HSE12s run on titanium telluride Ti₃Te (Pm3̄m, #221) (remark: doubtful: it includes the strain energy of another functional's geometry) finished: energy per atom referenced to the Pm3̄n structure = 1.40 meV atom⁻¹